{"formula": "an O vacancy with added 2 H near the interface of La-doped HfO2/SiO2 on Si(001)", "case": "0.2 Å into the amorphous HfO2 from interface 2, the first interface of SiO2 with HfO2", "xc": "HSE06", "remark": "one site in one model; the passivant doesn't stay bonded at the defect; its depth differs with its charge; this method missed its lab check", "isotropic La-139 hyperfine coupling of the atom with the most spin (charge state +3) [MHz]": 217.9}
{"formula": "oxygen vacancy (V_O) close to the interface between amorphous La₂O₃ and amorphous SiO₂", "case": "distance to interface 1 = 3.1 Å, in a-La₂O₃, La coordination number 4", "xc": "HSE06", "remark": "one site in one model; a charge may be bound only by the small cell; this method missed its lab check", "isotropic La-139 hyperfine coupling of the atom with the most spin (charge state -1) [MHz]": 449.8}